Compound; Space group; Case; Functional; Remark; Result
Ti3CN2; I4/mmm, no. 139; (001) surface plane, film 6.4 angstroms in thickness; PBEsol; -; work function 2.98 eV
ordered Cd0.5Hg0.5I2; P-4m2, no. 115; tellurium at the iodine position (TeI) (next to 2 Cd), 1/16 substitution; PBE+D4; doubtful: it includes the strain energy of another functional's geometry; substitution energy 1.93 eV